Calculated properties

Within LAK, V3GeC [Cmcm, orthorhombic] (geometry optimized at the r²SCAN level, axis convention a < c < b) is found to have a ballistic conductance per unit area across the (111) plane of 0.426 ×10¹⁵ S/m². The (V(C)–Ti(Si)) defect complex in 4H-SiC (hexagonal C site plus cubic (k) Si site, M(q = +2) = 0 μ_B, M(q = +1) = 1 μ_B) was studied in HSE06, where its ΔQ (+2/+1) equals 1.35 amu^½ Å and its largest shift in atomic position between the relaxed +2 and +1 charge states equals 0.14 Å. The reaction [C4H9O3P]H* + MoO2Cl2 → [C4H9O3P]MoOCl2(OH)* at a full inhibitor layer of butylphosphonic acid (bound by BuPO3H2 → PC4H10O3* + ½ H2; 5.9 per nm²) on bare Mo(110) (1.54 nm² cell, gas at 10 Pa) was studied in transition-state theory on optB88-vdW//r2SCAN+rVV10 (remark: not checked against measurements; a higher saddle may lie on the way; the adsorbed precursor is ionized, so this holds only at about one per cell; with estimated vibrations), where its log10 of the net turnover frequency in s⁻¹ at 250 °C, neglecting competing reactions equals -23.3, its log10 of the net turnover frequency in s⁻¹ at 400 °C, neglecting competing reactions equals -18.4 and its log10 of the net turnover frequency in s⁻¹ at 550 °C, neglecting competing reactions equals -15.2. Within PBEsol ΔSCF on r2SCAN geometries, the (H(i)–C(O)) defect complex in ordered Hf0.5Zr0.5O2 [Pc, monoclinic] (polar orthorhombic phase, Hf and Zr in alternate (001) planes, charge -1, on the O site with 2 Hf at 2.12 to 2.24 Å and 2 Zr at 2.15 to 2.26 Å, atom: C with 1 H at 1.10 Å, 2 Hf at 2.18 to 2.20 Å, 2 Zr at 2.20 to 2.22 Å and 6 O at 2.62 to 2.82 Å, part of the defect) (remark: such values missed their lab check) is found to have a C 1s binding energy minus that of carbon substituting for oxygen in charge state -2 of 0.98 eV. The Cl(N) defect in α-GaN (+2 charge state, 1 × 10²⁰ defects per cm³, excluding scattering by free carriers, isotropic average) was studied in r2SCAN + T-matrix and Boltzmann transport (remark: this method missed its lab check on dopants that give free carriers), where its phonon thermal conductivity at 300 K with the defect's mass mismatch but unchanged force constants equals 227 W m⁻¹ K⁻¹. Within r2SCAN+rVV10, Hf0.5Zr0.5O2:Sb (Pca2₁, 18.8% cation-site substitution, 4.69% of O sites vacant for charge balance) (fully relaxed, one Hf13Zr13Sb6O61 SQS, uniform switching through the tetragonal P4_2/nmc structure) (remark: not checked against measurements; the tetragonal structure is distorted; the reversed state isn't stable) is found to have a barrier height to the tetragonal (t) phase of 47.6 meV per formula unit. Within spin-polarized r2SCAN+rVV10 on geometries relaxed without spin, a tetragonal BaTiO3(001) thin film (space group P4mm) with rhodium (001) top and bottom electrodes shorted together (thickness 16 cation planes, terminated by TiO2 at the lower and BaO at the upper interface, face-centered cubic rhodium strained to match the film, abrupt junctions, single domain, P spontaneously reversed to point to the top electrode) (remark: the same calculation in HSE06 missed its lab check) is found to have an electron barrier Φe at the interface with negative bound polarization charge of 0.48 eV, a φBn at the interface where P points from the film into the electrode of 0.77 eV, an EF − EV at the interface that the polarisation points away from of 1.75 eV and a hole barrier height for polarization directed toward the interface of 1.46 eV. Within DD-PBE0 on HSE06 geometries, the V(In) defect in bixbyite In2O3 (charge -2, spin 1/2, on the In site with 6 O at a mean 2.19 Å, about C1 symmetry, nucleus: In with 6 O at 2.13 to 2.23 Å, 4.71 Å from the atom with the most spin) (remark: this charge is never the stable one; the isotropic part lacks core polarization) is found to have an isotropic part of the ¹¹⁵In hyperfine interaction of -19.4 MHz and an axial hyperfine parameter b for indium-115 (with A∥ = a + 2b) of 1.03 MHz.